r²SCAN predicts that the 12 O atoms (those within 4 Å of the defect) at interstitial H (charge -1; as H on metal; nearest metals Ga at 1.7 Å, Ga at 2.2 Å, In at 2.3 Å, In at 2.9 Å and Ga at 3.1 Å) in amorphous In-Ga-O with In:Ga = 1:1 (remark: not checked against measurements; a learned potential made the glass; usually not the lowest form at this charge; includes a lasting rearrangement of the glass; without the cell's charged background, about 0.2 eV higher per unit of positive charge) has a mean initial-state chemical shift in O 1s binding energy with respect to the same sites in the defect-free host of -0.16 eV.

r2SCAN+rVV10//rev-vdW-DF2 predicts that Ir(C2H5)(CO)3* + H* → Ir(CO)3* + C2H6* on IrAl(110) (Al/Ir termination) (remark: this method puts whole depositions too far uphill) has a Δ_rE for separately adsorbed species of 0.11 eV.

transition-state theory on optB88-vdW//r2SCAN+rVV10 gives the reaction [C2H5O]* + Hf(NMe2)4 → NMe2* + [C2H5O]Hf(NMe2)3 (Hf(NMe2)4 = tetrakis(dimethylamido)hafnium) at a full inhibitor layer of ethanol (bound by EtOH + OH* → C2H5O* + H2O; 3.4 per nm²), less one molecule per cell, on a-MoO3 surface (4.1 OH nm⁻²) representing the native oxide of molybdenum (1.46 nm² supercell, gas pressure 10 Pa) (remark: not checked against measurements; a higher saddle may lie on the way; a structure isn't fully relaxed; from a constrained structure, not a true saddle; one patch of a glass that a learned potential made; with estimated vibrations) a lg(r_net / s⁻¹) per site, competing pathways excluded, T = 150 °C of 2.7, a lg(r_net / s⁻¹) per site, competing pathways excluded, T = 250 °C of 4.1 and a lg(r_net / s⁻¹) per site, competing pathways excluded, T = 350 °C of 4.0.

r2SCAN+rVV10 gives WF6 on aminated monoclinic HfO2(001) bearing 3.8 nm⁻² bridging NH2 and 3.8 nm⁻² bridging OH (intact molecule, surface coverage 0.95 nm^-2) (remark: the surface is metastable, as it has a lower form; at best metastable, as a reacted form is lower in r2SCAN+rVV10) a substrate deformation energy E_def,sub of 2.15 eV, an E(adsorbate in adsorbed geometry) − E(relaxed free adsorbate) of 3.56 eV, an adsorbate-surface interaction energy E_int at the adsorbed geometry of -7.12 eV and an E_ads,nl (nonlocal dispersion part of the adsorption energy) of -0.52 eV.

ωB97M-V//ωB97X-D3(BJ) predicts that the gas-phase dissociation SnMe2F2⁻ → SnMeF2 + CH3⁻ (remark: not checked against measurements) has a D(0 K) of 3.49 eV.

r2SCAN+rVV10 predicts that 4L MoS2 (AbA/BcB/CbC/BaB) (stacking listed bottom to top, anions in uppercase) has a lattice constant (fixed at the monolayer value) of 3.171 Å.

ωB97X-D3(BJ) predicts that the gas-phase reaction MoCp2 + HOSiH2OSiH2OH → MoH(OSiH2OSiH2OH)Cp2 (second reactant: a molecular model of a pair of neighbouring silanols; surface modeled: silica) has a Hirshfeld charge of the molybdenum atom in the product of 0.51 e.

r2SCAN on r2SCAN+rVV10 geometries gives a surface O atom (bonded to 2 Zn, and to C of the adsorbate; 0.8 Å below the adsorbate-free surface's top heavy atom) beside intact adsorbed hexafluorobutadiene on bare, unpassivated amorphous InGaZnO4 (adsorbate coverage of 0.86 per nm²) (remark: one small patch, and a learned potential made the glass; a bond of the surface opens) a Bader charge on O in the ground state of -1.22 e and a Bader charge of O with the core hole (hole charge included) of -0.73 e.

r²SCAN predicts that Si at the Σ17 (410)[001] symmetric tilt grain boundary in fcc Cu (one solute atom per 0.79 nm²) (remark: only its sign was checked against measurements) has a Rice-Wang embrittlement energy per solute atom, signed negative for embrittlers and positive for cohesion enhancers, solute at its lowest-energy site on either fracture surface of -0.13 eV and a work of separation with solute minus that without, per area (solute at the most stable site of either fracture surface) of -0.03 J m-2.

ωB97M-V/SMD//B3LYP-D4 gives the transition state in the aqueous cleavage of the Si-N bond of SiH-NH at a corner of the cage Si4(NH)6, whose other corners bear H (a cluster model of silicon nitride) by H3PO4 (3 further explicit waters, etchant at 1 mol/L, direct path with no adduct; at this point: Si-O forms, Si-N breaks and 3 H transfers) a Si-N Wiberg bond order (bond to the leaving group) of 0.37, an IAO-derived charge of the silicon center of 1.47 e, an intrinsic atomic orbital (IAO) charge of the departing nitrogen of -0.96 e and a Wiberg index of the developing Si···O bond of 0.42.

ωB97M-V//ωB97X-D3(BJ) predicts that the gas-phase dissociation GeClI⁺ → GeCl + I⁺ (remark: not checked against measurements) has a D(0 K) of 3.54 eV.

r2SCAN+rVV10 predicts that a 4-atom Co cluster on TiN(111), with a full layer of NH in the places of the next N (lowest form found, unreacted with the surface) (remark: this method missed its lab check; an idealized termination; the reference is hcp Co, though this method puts fcc lower) has a ΔE per atom relative to bulk metal of 1.67 eV.

CCSD(T)//ωB97X-D3(BJ) gives the reaction GeCl2Br2(g) + e⁻ → GeClBr2(g) + Cl⁻(g) (remark: not checked against measurements) a thermochemical onset at 0 K of 0.21 eV.

scalar-relativistic r2SCAN gives a single gas-phase pair of neutral Ar and Zn atoms (lowest-lying state found, measured from the free-atom dissociation limit) (remark: not checked against measurements) an interaction energy at a separation of 0.2 Å of 10133.7 eV, an interaction energy at a separation of 0.25 Å of 6263.7 eV, an interaction energy at a separation of 0.3 Å of 4031.0 eV, an interaction energy at a separation of 0.35 Å of 2718.6 eV, an interaction energy at a separation of 0.4 Å of 1919.2 eV and an interaction energy at a separation of 0.45 Å of 1405.6 eV.

ωB97M-V/SMD//B3LYP-D4 with 12 explicit outer waters gives the loss of H⁺ and H2O from [ZnF(H2O)5]⁺ to give [ZnF(OH)(H2O)3] in water (remark: this method missed its lab check; the method's mean absolute error on like measurements is 1.6 log units) a −log K_a at 25 °C of 9.7 and a standard Gibbs free energy change for the reaction at 25 °C of 55.1 kJ mol⁻¹.

r2SCAN-D4//PBE0-D3(BJ) predicts that the gas-phase reaction WOF4 → WF4 + O (remark: not checked against measurements) has a DH_298 (bond dissociation enthalpy) of 727.0 kJ mol⁻¹.